Calculated properties

Sc4RhInGa2(10-10) (No. 166), 5.5 Å film
functional: HSE
electronic DOS in a window of about ±0.2 eV centered on the Fermi energy: 0.464 states/eV per atom

PtBiS(001) (No. 198), 9.4 Å film
functional: MS-B86bl
electronic DOS in a window of about ±0.2 eV centered on the Fermi energy: 0.363 states/eV per atom

VRu, film with its surfaces parallel to the (110) planes, about 8 Å thick, with Cu for the outermost Ru
functional: DFT-LDA
electronic DOS in a window of about ±0.2 eV centered on the Fermi energy: 1.356 states/eV per atom
spin polarisation near the Fermi level: 12.46 %
maximum site-projected spin moment: 1.473 μ_B

Nb5In2(100) (No. 12), 9.9 Å film
functional: vdW-DF3-opt2
electronic DOS in a window of about ±0.2 eV centered on the Fermi energy: 0.821 states/eV per atom